Calculated properties

crystal & symmetry & system & functional & remark & electron effective mass [m_e] \\
\hline
ordered Sc$_{0.6}$In$_{0.4}$N & R$\bar{3}$m & - & r²SCAN & - & 0.64 \\
GaAl2B2N5 & R3m & - & LDA & - & 0.40 \\
Ba$_{2}$PbSn$_{3}$O$_{9}$ & P4/mmm & under uniaxial strain of +3% in the [100] direction, other dimensions fixed & r²SCAN & - & 0.22 \\
yttrium orthoaluminate & P3m1 & - & r2SCAN+rVV10 & - & 0.41 \\
ordered Mo$_{0.75}$W$_{0.25}$S$_{2}$ & P$\bar{6}$m2 & - & optB88-vdW & - & 0.69 \\
Mg$_{2}$ZnO$_{3}$ & Immm & (001) plane strained biaxially by +1.5% & PBE & - & 0.29 \\
Sc5GaN6 & C2/m & - & r²SCAN & - & 0.30 \\
GeSi2 & P-3m1 & +2.4% uniaxial strain along [1-100] & GFN1-xTB (tight binding) & - & 0.31 \\
ordered Hf$_{0.25}$Ti$_{0.75}$O$_{2}$ & C222 & uniaxial strain ∥ [100]: +0.75% & GFN1-xTB (tight binding) & doubtful & 1.20 \\
GeSi$_{2}$O$_{6}$ & C2 & uniaxial strain ∥ [001]: -1.6% & LDA & - & 0.59 \\
ordered InSe$_{0.5}$S$_{0.5}$ & P$\bar{6}$m2 & - & PBEsol+D3(BJ) & - & 0.09 \\
ScB$_{4}$N$_{5}$ & R3m & - & LDA & - & 2.80 \\
ordered CuIn$_{0.5}$Al$_{0.5}$O$_{2}$ & P$\bar{3}$m1 & - & PBEsol & - & 0.54 \\
ordered Hf$_{0.5}$Ti$_{0.5}$O$_{2}$ & P$\bar{4}$m2 & at p = 6 GPa & r²SCAN & doubtful & 1.15 \\
ordered In$_{0.25}$Ga$_{0.25}$Al$_{0.5}$N & P$\bar{4}$2m & - & PBEsol & - & 0.21 \\
hexagonal boron nitride & - & - & revPBE & - & 0.54 \\